Calculated properties

Calculations on BaSnF₆ (space group R3̄) with DFT (r2SCAN) yield a density of 5.26 g/cm³ and a cohesive energy of 4.69 eV/atom.